DFT results

Task: estimate the r2SCAN result for an O atom (bonded to 3 In and 1 Ga; 2.99 Å from the defect) at interstitial H (charge +1; as a hydroxyl; nearest metals Zn at 2.5 Å, In at 2.6 Å, Zn at 2.6 Å, In at 2.8 Å and In at 3.0 Å) in amorphous InGaZnO4 of low density (4.75 g/cm³) (remark: not checked against measurements; a learned potential made the glass; without the cell's charged background, about 0.2 eV higher per unit of positive charge; with the core hole its sign may differ).
Answer: O 1s binding energy shift in the initial-state approximation, relative to the O mean in the pristine film -0.17 eV and initial-state ΔBE(O 1s) vs. the same atom without the defect 0.13 eV